Compound & Symmetry & Case & measured & Method & Remark & Result \\
\hline
PbCdSeTe & R3m & neutral Li interstitial, 28-atom cell, from the pure elements & - & DFT (PBEsol) & doubtful & E$_{form}$ -0.66 eV \\
(11$\bar{2}$0)-oriented GaAl$_3$N$_3$P surface & P3m1 & 6.6 Å thin film & - & DFT (PBE) & - & electron affinity χ 3.80 eV \\
TaNbO$_5$ (tantalum niobium oxide) & Cm & - & - & SevenNet-l3i5 (machine-learned potential) & - & average volume per atom 14.4 Å³ per atom \\
Zr$_2$CN & Pmmm & substitutional O on the N site, biaxial ε$_∥$ = +3% in (100) ({110} in cubic indices), 1/8 substitution & - & SevenNet-l3i5 (machine-learned potential) & - & energy of substitution -1.65 eV \\
CaRuN$_2$ (calcium ruthenium nitride) & R3m & neutral N vacancy (4-fold site), 28-atom simulation cell & - & DFT (PBE) & - & density of electronic states g(E) within roughly 0.4 eV on either side of the Fermi level 0.595 states/eV per atom \\
In$_2$GaAs$_2$Sb & Imm2 & - & - & PET-OMat-S+D3(BJ) (machine-learned potential) & - & formation enthalpy -0.15 eV per atom \\
NbWMo$_2$S$_8$ (niobium tungsten molybdenum sulfide) & Pmm2 & neutral S vacancy (site 4 of 4), 24 atoms per supercell, pure elements as reference & - & PBE+D3(BJ) & - & E$_{form}$ 3.33 eV \\
Sn$_3$Ge$_8$C & Pm & neutral H interstitial, 24-atom simulation cell & - & DFT-LDA & - & density of electronic states g(E) within roughly 0.4 eV on either side of the Fermi level 0.180 states/eV per atom \\
TaWSe$_4$ (tantalum tungsten selenide) & C2/m & - & - & WC & doubtful: it includes the strain energy of another functional's geometry & formation enthalpy -0.66 eV per atom \\
(111)-oriented L12 MgAg$_3$ surface & - & 7.1 Å thin film & - & r2SCAN meta-GGA & - & density of electronic states g(E) within roughly 0.2 eV on either side of the Fermi level 0.448 states/eV per atom \\
InAl$_5$As$_6$ (indium aluminum arsenide) & P$\bar{3}$m1 & substitutional Pb on the Al site (site 2 of 3), 20% Pb doping & - & r2SCAN meta-GGA & - & density of electronic states g(E) within roughly 0.4 eV on either side of the Fermi level 0.307 states/eV per atom \\
intermetallic AuCuSn$_2$ & P3m1 & - & - & PBE+D3 & - & formation enthalpy -0.11 eV per atom \\
In$_3$GaS$_4$ (indium gallium sulfide) & Cm & sheet, thickness 1 layer & - & PBE+D3(BJ) & doubtful & ionisation energy 6.42 eV \\
rutile titanium dioxide & - & - & band gap = 3.03 eV (rutile) & DFT-LDA & - & calculated energy band gap 1.77 eV \\
HfSiO4 & I41/amd & (110) surface, 11.6 Å film & - & PBE0@PBE & - & calculated min. direct gap 7.159 eV \\
MgZnF$_4$ (magnesium zinc fluoride) & P$\bar{4}$2$_1$m & substitutional Sb on the Zn site, 1 of 4 replaced & - & DFT (PBE) & - & lattice constant a 4.787 Å; cell parameter along the c axis 6.550 Å; ⟨d⟩ from the doped site to its 6 NNs 2.341 Å; lattice volume change on a per-atom basis 6.354 % \\